Calculated properties

| crystal | case | functional | remark | binding energy of the occupied level numbered 6 from the HOMO, degenerate sets counted once [eV] | binding energy of the occupied level numbered 7 from the HOMO, degenerate sets counted once [eV] |
|---|---|---|---|---|---|
| gaseous GeMeBr | name: bromo(methyl)germanium | G0W0@ωB97X-D3(BJ)//ωB97X-D3(BJ) | not checked against measurements | 22.6 | 23.8 |